First-principles data

| crystal | space group | system | functional | result |
|---|---|---|---|---|
| InSiTe₃ | P3̄1m, no. 162 | S_Te defect, 1 out of 18 | LDA | computed widest gap near the Fermi level 0.248 eV; computed gap between filled and empty levels 0.248 eV |
| (101̄0) In₃Ga₄Ge₂ surface | P6̄2m, no. 189 | 18.8 Å thin film | r²SCAN | surface energy 0.5 J/m² |
| (010) Ba₂GaSnAs surface | P2₁/m, no. 11 | 6.9 Å thin film | HSE06 | electron affinity 3.3 eV |
| HfTi₅N₆ | P4/mmm, no. 123 | C_N defect (site 3 of 4), 1 out of 24 | PBEsol | density of states within about 0.4 eV of the Fermi level 0.390 states/eV per atom |
| (110) K₂PuCl₆ surface | C2/m, no. 12 | 5.9 Å thin film | PBEsol | surface energy 0.0 J/m² |
| MgScCu₂ | - | slab model of the (101̄0) surface, ca. 11 Å thick, in the ordered crystal's own setting, outermost Cu sites occupied by Au | SCAN+rVV10 | density of states within about 0.2 eV of the Fermi level 0.644 states/eV per atom |
| (010) Co₂Hf₃Ge₄ surface | C2/m, no. 12 | 7.9 Å thin film | LDA | density of states within about 0.2 eV of the Fermi level 0.807 states/eV per atom; spin polarisation near the Fermi level -8.21 %; largest spin moment on one atom 0.491 μB |
| NbMoS₄ | Cm, no. 8 | - | r²SCAN+rVV10 | density of states within about 0.2 eV of the Fermi level 0.461 states/eV per atom |
| (010) TaNb₂Mo₃ surface | Amm2, no. 38 | 8.0 Å thin film | PBEsol | work function 3.9 eV |
| ordered Hf₂TiSi₀.₅Ge₁.₅ | Cm, no. 8 | - | MACE-MPA-0 (machine-learned potential) | shear modulus (Hill average) 67.55 GPa; Young's modulus (Hill average) 174.1 GPa; highest zone-centre vibration of the computed cell 390.7 cm⁻¹; energy of mixing from Hf2TiSi2 and Hf2TiGe2 in the C2/m structure -9.189 meV/atom; Poisson's ratio (Hill average) 0.288; longitudinal speed of sound in a polycrystal 4.825 km/s |
| scheelite-type scandium vanadate | - | Mn_V defect, 1 out of 4 | PBEsol | net spin moment of the cell 2 μB; largest spin moment on one atom 1.452 μB |
| LaPd5Al2 | I4/mmm | - | r²SCAN | density of states within about 0.4 eV of the Fermi level 0.283 states/eV per atom |